Crystal  Symmetry  System  Functional  Remark  Result
pristine AlN (10-10) facet  -  C atom (bonded to H and 2 C; 3.0 Å above the adsorbate-free surface's top heavy atom) of adsorbed Pt(MeCp)Me3 (with a ligand detached from its metal), coverage 1.08 per nm²  HSE06 ΔSCF on r2SCAN+rVV10 geometries  not checked against measurements; partly dissociated, with a bond stretched by over 18%  core-level C 1s binding-energy shift (relative to C bonded to H, 2 C and Pt in gaseous Pt(MeCp)Me3, 1.41, 1.43 and 2.33 Å from its heavy neighbours) -1.05 eV
clean Ru(0001) surface  -  C atom (bonded to 3 H and C; one of 4 alike) of intact adsorbed SiH2(NEt2)2, coverage 0.63 per nm²  RPBE ΔSCF on r2SCAN+rVV10 geometries  not checked against measurements; at best metastable, as a reacted form is lower  core-level C 1s binding-energy shift (relative to C bonded to 3 H and C in gaseous SiH2(NEt2)2, after adding the adsorbate-free surface's work function) -1.10 eV
clean Ta(110) surface  -  C atom (bonded to H and 2 C, and to Ta of the surface; one of 2 alike) of intact adsorbed HfCp(NMe2)3, coverage 0.81 per nm²  PBEsol ΔSCF on r2SCAN+rVV10 geometries  not checked against measurements; partly dissociated, with a bond stretched by over 18%  core-level C 1s binding-energy shift (relative to C bonded to H, 2 C and Hf in gaseous HfCp(NMe2)3, after adding the adsorbate-free surface's work function) -0.35 eV
fluorinated wurtzite ZnO(10-10), with 11.9 F per nm²  -  C atom (bonded to H and 2 C; one of 5 alike) of intact adsorbed aniline, coverage 0.75 per nm²  HSE06 ΔSCF on r2SCAN+rVV10 geometries  not checked against measurements; the surface is metastable, as it has a lower form; a bond of the surface opens  C 1s BE shift vs. C bound to H and 2 C in aniline vapor, averaged over 5 such atoms 0.97 eV
amorphous HfO2 with 6.7 F per nm²  -  C atom (bonded to 2 H and 2 C; one of 2 alike) of intact adsorbed Ru(EtCp)2, coverage 0.84 per nm²  r2SCAN ΔSCF on r2SCAN+rVV10 geometries  not checked against measurements; one small patch, and a learned potential made the glass; the surface is metastable, as it has a lower form  core-level C 1s binding-energy shift (relative to C bonded to 2 H and 2 C in gaseous Ru(EtCp)2) -0.21 eV; initial-state part of the C 1s shift (relative to C bonded to 2 H and 2 C in gaseous Ru(EtCp)2) 0.74 eV; final-state (screening) part of the C 1s shift (relative to C bonded to 2 H and 2 C in gaseous Ru(EtCp)2) -0.95 eV
bare m-ZrO2(-111) surface  -  C atom (bonded to O and 2 C, and to O of the surface) of intact adsorbed acetone, coverage 0.75 per nm²  PBEsol ΔSCF on r2SCAN+rVV10 geometries  not checked against measurements; a bond of the surface opens  core-level C 1s binding-energy shift (relative to C bonded to O and 2 C in gaseous acetone) -1.11 eV
pristine RuAl (110) facet  -  C atom (bonded to 3 H and Pt, and to Ru of the surface) of intact adsorbed Pt(MeCp)Me3, coverage 1.00 per nm²  PBEsol ΔSCF on r2SCAN+rVV10 geometries  not checked against measurements; partly dissociated, with a bond stretched by over 18%; at best metastable, as a reacted form is lower  C 1s binding energy plus the adsorbate-free surface's work function, minus the 1s binding energy of C bonded to 3 H and Pt in gas-phase Pt(MeCp)Me3 -0.82 eV
bare CoSi2(111), ending in a Si-Co-Si trilayer  -  C atom (bonded to 3 H and N) of intact adsorbed HNEtMe, coverage 0.91 per nm²  RPBE ΔSCF on r2SCAN+rVV10 geometries  not checked against measurements  core-level C 1s binding-energy shift (relative to C bonded to 3 H and N in gaseous HNEtMe, after adding the adsorbate-free surface's work function) -0.18 eV
clean Cu(111) surface  -  C atom (in C4H10AlO; bonded to 3 H and Al) of the adsorbed product of the step AlMe2(OiPr) → AlMe(OiPr)* + Me*, coverage 1.14 per nm²  RPBE ΔSCF on r2SCAN+rVV10 geometries  not checked against measurements; the product may have lower forms; the hole is probably overscreened in this small cell  ΔBE (C 1s, adsorbate-free surface WF added) vs. C bonded to 3 H and Al in the gas-phase DMAI monomer, AlMe2(OiPr) -1.23 eV
a-Si3N4 with 4.3 F/nm² and 4.3 NH/nm²  -  C atom (bonded to 3 H and O) of intact adsorbed MeOH, coverage 0.86 per nm²  HSE06 ΔSCF on r2SCAN+rVV10 geometries  not checked against measurements; one small patch, and a learned potential made the glass; the surface is metastable, as it has a lower form  shift in carbon 1s binding energy from that of C bonded to 3 H and O in methanol vapor -0.28 eV
hydroxylated anatase TiO2(001), with 4.7 terminal OH per nm²  -  C atom (bonded to H and 2 C; one of 3 alike) of intact adsorbed pyridine, coverage 0.78 per nm²  HSE06 ΔSCF on r2SCAN+rVV10 geometries  not checked against measurements; the real surface's full reconstruction is left out  C 1s XPS binding-energy shift relative to C bonded to H and 2 C in pyridine vapour, averaged over 3 such atoms -0.12 eV
clean Ir(111) surface  -  C atom (in C5H7O2; bonded to H and 2 C, and to Ir of the surface) of the adsorbed product of the step Cu(acac)2 → Cu(acac)* + acac*, coverage 0.98 per nm²  r2SCAN ΔSCF on r2SCAN+rVV10 geometries  not checked against measurements; the product may have lower forms  XPS chemical shift of C 1s vs. C bonded to 4 H in CH4(g) (adsorbate-free surface work function added) -1.08 eV; initial-state C 1s binding energy shift (vs. C bound to 4 H in gaseous CH4, work function of the adsorbate-free surface added) 2.80 eV; final-state (FS) term of the C 1s CLS (ref. C bound to 4 H in CH4 gas, adsorbate-free surface WF added) -3.88 eV
clean Al(111) surface  -  C atom (bonded to 3 H and N; one of 8 alike) of intact adsorbed Hf(NMe2)4, coverage 0.91 per nm²  r2SCAN ΔSCF on r2SCAN+rVV10 geometries  not checked against measurements; the hole is probably overscreened in this small cell  core-level C 1s binding-energy shift (relative to C bonded to 3 H and N in gaseous Hf(NMe2)4, a mean over 8 such atoms, after adding the adsorbate-free surface's work function) -1.02 eV; final-state (screening) part of the C 1s shift (relative to C bonded to 3 H and N in gaseous Hf(NMe2)4, a mean over 8 such atoms, after adding the adsorbate-free surface's work function) -2.06 eV
bare NiSi(010), in the setting Pnma, whose b is the shortest axis  -  C atom (bonded to 3 H and C; one of 3 alike) of intact adsorbed tBuNH2, coverage 0.89 per nm²  RPBE ΔSCF on r2SCAN+rVV10 geometries  not checked against measurements; the thin slab distorts; the surface is metastable, as it has a lower form  core-level C 1s binding-energy shift (relative to C bonded to 3 H and C in gaseous tBuNH2, after adding the adsorbate-free surface's work function) -0.66 eV
clean Co(0001) surface  -  C atom (in C2H5; bonded to 2 H and C, and to 3 Co of the surface) of the adsorbed product of the step ZnEt2 → ZnEt* + Et*, coverage 1.19 per nm²  PBEsol ΔSCF on r2SCAN+rVV10 geometries  not checked against measurements; the product may have lower forms  ΔBE (C 1s, adsorbate-free surface WF added) vs. C bonded to 3 H and C in DEZn gas -1.04 eV
hydroxylated bixbyite Y2O3(111) surface with 3.1 bridging OH groups per nm²  -  C atom (in C5H7O2; bonded to 3 H and C; one of 2 alike) of reacted acetylacetone (enol) (split into C5H7O2 (on Y) and H (on O)), coverage 0.52 per nm²  r2SCAN ΔSCF on r2SCAN+rVV10 geometries  not checked against measurements; other products may be lower  ΔBE(C 1s) relative to the C bonded to 3 H and C in gaseous acacH, average of 2 such atoms -1.51 eV; initial-state part of the C 1s shift (relative to C bonded to 3 H and C in gaseous Hacac, a mean over 2 such atoms) -0.30 eV; final-state (screening) part of the C 1s shift (relative to C bonded to 3 H and C in gaseous Hacac, a mean over 2 such atoms) -1.21 eV
silanol-terminated SiO2 (α-cristobalite, (101) face) with 4.9 single ≡Si–OH sites per nm²  -  C atom (in C4H10AlO3; bonded to 3 H and C) of the adsorbed product of the step O-AlEt2* + O3 → O-AlEt(CH2CH2-OOOH)* (earlier: AlEt3 monomer binds at O-H and loses Et as C2H6), coverage 0.61 per nm²  PBEsol ΔSCF on r2SCAN+rVV10 geometries  not checked against measurements; the product may have lower forms  C 1s binding energy shift relative to C bonded to 3 H and C in gas-phase AlEt3 -0.30 eV
hydroxylated bixbyite In2O3(111), with 3.4 bridging OH per nm²  -  C atom (in C3H9Si; bonded to 3 H and Si; one of 3 alike) of reacted SiMe3Cl (split into C3H9Si (on O) and Cl (on In)), coverage 0.56 per nm²  HSE06 ΔSCF on r2SCAN+rVV10 geometries  not checked against measurements; other products may be lower  C 1s binding energy minus that of C bonded to 3 H and one Si in Si(CH3)3Cl gas -2.28 eV
clean Rh(111) surface  -  C atom (bonded to 2 H and 2 C) of intact adsorbed CpH, coverage 1.01 per nm²  r2SCAN ΔSCF on r2SCAN+rVV10 geometries  not checked against measurements  core-level C 1s binding-energy shift (relative to C bonded to 2 H and 2 C in gaseous CpH, after adding the adsorbate-free surface's work function) -1.59 eV; initial-state part of the C 1s shift (relative to C bonded to 2 H and 2 C in gaseous CpH, after adding the adsorbate-free surface's work function) 1.22 eV; final-state (screening) part of the C 1s shift (relative to C bonded to 2 H and 2 C in gaseous CpH, after adding the adsorbate-free surface's work function) -2.81 eV
gaseous butanal  -  C atom (bonded to 3 H and C), isolated molecule  CCSD(T) with a fixed core hole on r2SCAN+rVV10 geometries  -  C 1s CLS relative to C coordinated to 4 H in an isolated CH4 molecule -0.07 eV
4H-SiC  P63mc  defect pair of an interstitial oxygen atom and the carbon self-interstitial (O_i–C_i), 4H polytype, charge -2, on the C site with 4 Si at 1.88 to 1.90 Å, atom: C with 1 O at 1.44 Å, 1 C at 1.47 Å and 2 Si at 1.74 to 1.88 Å, part of the defect  r2SCAN ΔSCF  such values missed their lab check  C 1s core-level binding energy shift relative to the average over C sites in the perfect crystal -0.07 eV; C 1s BE shift due to initial-state effects, relative to the pristine bulk value averaged over C sites -0.21 eV; final-state relaxation contribution to the C 1s BE shift from the perfect-lattice C site average 0.14 eV
hydroxylated α-Al2O3(0001), with 15.3 bridging OH per nm²  -  C atom (bonded to H, 2 C and Mg; one of 2 alike) of intact adsorbed Mg(EtCp)2, coverage 0.73 per nm²  HSE06 ΔSCF on r2SCAN+rVV10 geometries  not checked against measurements; partly dissociated, with a bond stretched by over 18%  core-level C 1s binding-energy shift (relative to C bonded to H, 2 C and Mg in gaseous Mg(EtCp)2, C-C 1.42 Å, C-Mg 2.32 Å) -3.22 eV
hydroxylated MgO(111), with 13.1 bridging OH per nm²  -  C atom (in C5H5MgO3; bonded to H and 2 C; C-C 1.36 to 1.50 Å) of the adsorbed product of the step O-Mg(C5H5)* + O3 → O-Mg(C5H5O3)* (earlier: MgCp2 binds at O-H and loses Cp as CpH), coverage 1.09 per nm²  PBEsol ΔSCF on r2SCAN+rVV10 geometries  not checked against measurements; the product may have lower forms  C 1s CLS (zero at C attached to H, 2 C and Mg in gas-phase Mg(Cp)2) -3.06 eV
bare a-InGaZnO4 surface  -  C atom (bonded to 3 H and N; one of 8 alike) of intact adsorbed Hf(NMe2)4, coverage 0.86 per nm²  r2SCAN ΔSCF on r2SCAN+rVV10 geometries  not checked against measurements; one small patch, and a learned potential made the glass; partly dissociated, with a bond stretched by over 18%  C 1s CLS referenced to C bonded to 3 H and N in free Hf(NMe2)4, average of 8 like atoms 0.59 eV; initial-state component of the C 1s core-level shift (CLS) with respect to C bonded to 3 H and N in the free Hf(NMe2)4 molecule, averaged over the 8 such atoms 1.48 eV; ΔBE_final(C 1s) vs. gas-phase TDMAHf, C with 3 H and N neighbours, mean over 8 such atoms -0.89 eV
nitrided SiO2 on the (0001) and (000-1) faces of 4H-SiC  -  C atom (bonded to 3 Si at 1.83 to 1.85 Å and 1 Al at 1.91 Å; bonded to the added Al; 4.0 Å into the 4H-SiC from the interface at the Si face (0001) of 4H-SiC) at Al on Si's site with added H (charge 0; 1.5 Å into the 4H-SiC from the interface at the Si face (0001) of 4H-SiC) in a stack  r2SCAN ΔSCF on HSE06 geometries  atoms' shifts narrowly missed their lab check; one small model of the interface  C 1s core-level shift (CLS) referenced to the same atom in the defect-free cell -0.50 eV
pristine GaAs (110) facet  -  C atom (in C6H14N; bonded to 3 H and C; one of 4 alike) of the adsorbed product of the step SiH3(NiPr2) → SiH3* + NiPr2*, coverage 0.74 per nm²  PBEsol ΔSCF on r2SCAN+rVV10 geometries  not checked against measurements; the product may have lower forms  BE(C 1s) − BE(C 1s, C bonded to 3 H and C in SiH3(NiPr2) gas) -1.33 eV
bare cubic TaN(100), distorted  -  C atom (bonded to 3 H and C; one of 2 alike) of intact adsorbed ZnEt2, coverage 0.65 per nm²  RPBE ΔSCF on r2SCAN+rVV10 geometries  not checked against measurements; the thin slab distorts; the surface is metastable, as it has a lower form; the slab is probably too thin, so it may be 0.4 eV off  ΔBE (C 1s, adsorbate-free surface WF added) vs. C bonded to 3 H and C in DEZn gas -1.66 eV
adsorbate-free Ge(100) with buckled Ge-Ge dimers in a p(2×2) arrangement  -  C atom (bonded to H and 2 C, and to Ge of the surface) of intact adsorbed Pt(MeCp)Me3, coverage 0.78 per nm²  r2SCAN ΔSCF on r2SCAN+rVV10 geometries  not checked against measurements; partly dissociated, with a bond stretched by over 18%; at best metastable, as a reacted form is lower  core-level C 1s binding-energy shift (relative to C bonded to H, 2 C and Pt in gaseous Pt(MeCp)Me3, 1.41, 1.43 and 2.33 Å from its heavy neighbours) -1.04 eV; initial-state part of the C 1s shift (relative to C bonded to H, 2 C and Pt in gaseous Pt(MeCp)Me3, 1.41, 1.43 and 2.33 Å from its heavy neighbours) 0.64 eV; final-state (screening) part of the C 1s shift (relative to C bonded to H, 2 C and Pt in gaseous Pt(MeCp)Me3, 1.41, 1.43 and 2.33 Å from its heavy neighbours) -1.68 eV
hydroxylated hexagonal La2O3(0001), with 10.0 OH per nm²  -  C atom (in C7H11NZr; bonded to H, 2 C and Zr; one of 5 alike) of the adsorbed product of the step O-H* + O-Zr(C5H5)(NMe2)2* → (O)2Zr(C5H5)(NMe2)* + HNMe2 (earlier: ZrCp(NMe2)3 binds at O-H and loses NMe2 as HNMe2), coverage 0.83 per nm²  PBEsol ΔSCF on r2SCAN+rVV10 geometries  not checked against measurements; one of several forms of this termination; the surface is metastable, as it has a lower form; the product may have lower forms; a little less sure, as it converged slowly  C 1s BE shift referenced to C bonded to H, 2 C and Zr in gas-phase ZrCp(NMe2)3 -1.70 eV